Computed values

MoRh (Amm2) | DFT (PBEsol) | formation energy per atom: -0.1 eV atom⁻¹
Au2Ag6P (Immm) | PET-OMAD-S (machine-learned potential) | formation energy per atom: 0.1 eV atom⁻¹
Tl2SiS3 (C2/m) | BLYP (remark: doubtful: it includes the strain energy of another functional's geometry) | formation energy per atom: -0.6 eV atom⁻¹
TiP2O6F2 (P-3m1) | SevenNet-0+D3(BJ) (machine-learned potential) | formation energy per atom: -2.6 eV atom⁻¹
Cs2PdH6 (Fm-3m) | r2SCAN meta-GGA | formation energy per atom: -0.3 eV atom⁻¹
BaPd3Ge (Imma) | HSE06 hybrid DFT | formation energy per atom: -0.8 eV atom⁻¹
wurtzite-kesterite Ag2ZnSiS4 | DFT-LDA (remark: doubtful: it includes the strain energy of another functional's geometry) | formation energy per atom: -0.6 eV atom⁻¹
MnZnF4 (Pnc2) | DFT (PBEsol) (remark: not the ground state) | formation energy per atom: -2.3 eV atom⁻¹
Cu3O2 (R-3m) | MACE-MPA-0 (machine-learned potential) | formation energy per atom: -0.5 eV atom⁻¹
Ni2Cu4Al (C2/m) | DFT (PBEsol) | formation energy per atom: -0.1 eV atom⁻¹
CaHfN2 (I41/amd) | RPA@r2SCAN | formation energy per atom: -1.6 eV atom⁻¹
Na2AgBiS4 (P-42c), P-4 ordering, 67% unlike pairs | r2SCAN meta-GGA | formation energy per atom: -0.5 eV atom⁻¹
ZrTiS4 (C2/m) | r2SCAN+D3(BJ) | formation energy per atom: -1.7 eV atom⁻¹
Au2SbSe (R-3m) | BLYP (remark: doubtful: it includes the strain energy of another functional's geometry) | formation energy per atom: 0.0 eV atom⁻¹
Sn3Ge3STe5 (Cm) | WC | formation energy per atom: -0.2 eV atom⁻¹
Rh4Ir6NiRu (P-1) | PET-OMat-S (machine-learned potential) | formation energy per atom: 0.0 eV atom⁻¹
WCo3Si4 (R3) | PET-OMat-S (machine-learned potential) | formation energy per atom: -0.4 eV atom⁻¹
Ru5Co2Ni (R-3m) | MACE-MPA-0 (machine-learned potential) | formation energy per atom: 0.3 eV atom⁻¹
Al4MnCu (P4/mmm) | DFT (PBEsol) | formation energy per atom: -0.2 eV atom⁻¹
BaTi2HfO6 (P4/mmm) | rMS-RPBEl (remark: doubtful: it includes the strain energy of another functional's geometry) | formation energy per atom: -2.5 eV atom⁻¹
Ir4Zn3In3 (P2/m) | DFT (PBEsol) | formation energy per atom: 0.0 eV atom⁻¹
Sc3CoIn (P63/mmc) | MACE-MPA-0 (machine-learned potential) | formation energy per atom: -0.3 eV atom⁻¹
CoTeI (P21/m) | r2SCAN+rVV10 | formation energy per atom: -0.3 eV atom⁻¹
KRuO3 (Pm-3m) | DFT (PBEsol) | formation energy per atom: -1.3 eV atom⁻¹